Crystal	Space group	Theory	Result
monoclinic InGa3O6	Cm, monoclinic	PBE	formation energy -1.8 eV atom⁻¹
cubic MgEu4Ni	F-43m, cubic	PBE+U	volume 34 Å3/atom